- SnHgCuAgTe$_{4}$ in No. 82: LDA (remark: doubtful: it includes the strain energy of another functional's geometry) formation enthalpy -0.1 eV/atom
- CdSiAs$_{2}$ in No. 38: GGA-PBEsol V/N 24 Å³/atom